When NbCo2 (Immm) is calculated with PET-OMat-S (machine-learned potential), the lowest optical phonon at the zone centre (negative if imaginary) is 145.0 cm⁻¹.

We ran CAM-B3LYP on KAuF6 (R-3m) and found that its lowest optical phonon at the zone centre (negative if imaginary) is -34.68 cm⁻¹.

When Rb2KAu3Bi2 (R-3m) is calculated with MACE-MPA-0 (machine-learned potential), the lowest optical phonon at the zone centre (negative if imaginary) is -29.52 cm⁻¹.

When LaLuPt2 (Amm2) is calculated with HISS, the lowest optical phonon at the zone centre (negative if imaginary) is 67.27 cm⁻¹.